Simulation summary

Task: estimate the DFT (PBEsol) result for a neutral Al antisite on the Sc site (site 4 of 4) in Y₃Sc₄AlN₈ [No. 3] (32-atom host supercell, chemical potentials taken from the elemental phases).
Answer: energy of formation 2.1 eV

Task: estimate the SOGGA result for a neutral Cl antisite on the Zr site in a sheet of zirconium(I) chloride (Zr-rich limit, 36-atom supercell) (remark: doubtful: it includes the strain energy of another functional's geometry).
Answer: energy of formation 2.9 eV

Task: estimate the DFT (PBEsol) result for a neutral In vacancy defect (site 2 of 3) in In₃Ga₂Al₃As₈ [No. 16] (32-atom host supercell, chemical potentials taken from the elemental phases).
Answer: energy of formation 3.3 eV

Task: estimate the PET-OMat-S (machine-learned potential) result for a neutral Si-on-Cu antisite in ZrNbCu2Si4 [P4mm] (32-atom cell, from the pure elements).
Answer: energy of formation 0.7 eV

Task: estimate the r2SCAN+rVV10 result for a neutral Ca vacancy in SrCaMgPAs [Cmc21] (60-atom cell, from the pure elements).
Answer: energy of formation 4.7 eV

Task: estimate the PET-OMat-S (machine-learned potential) result for a neutral Ge vacancy (next to 3 Si and 1 Sn) in Sn4Si3Ge5 [P3m1] (36-atom cell, from the pure elements).
Answer: energy of formation 1.6 eV

Task: estimate the DFT (LDA) result for a neutral As antisite on the Sb site in InAl₃As₃Sb [No. 156] (32-atom host supercell, chemical potentials taken from the elemental phases) (remark: doubtful: it includes the strain energy of another functional's geometry).
Answer: energy of formation -0.6 eV

Task: estimate the r2SCAN+SOC result for a neutral Ga antisite on the Sb site in GaGeSb [No. 166] (24-atom host supercell, chemical potentials taken from the elemental phases) (remark: doubtful: it includes the strain energy of another functional's geometry).
Answer: energy of formation 0.9 eV